compound & symmetry & case & functional & typical Ru–Ru nearest-neighbor distance [Å] & typical distance d(Ru–Al) to the closest Al atom [Å] & typical Al–Al nearest-neighbor distance [Å] \\
\hline
Ru₂Al₃ & I4/mmm, No. 139 & randomly distributed substitutional Al on Ru sites, concentration 30% on the ruthenium sublattice, 12.0 per 100 sites overall & PBEsol & 3.09 & 2.52 & 2.64 \\